Simulation summary

Ge in Si(001) at −3% strain under Cl at Δμ = −0.35 eV by r2SCAN => γ 0.774 J m-2, chemical potential at which the surface clears -0.947 eV, distance to the nearest phase transition 0.60 eV, energy of segregation -0.0307 eV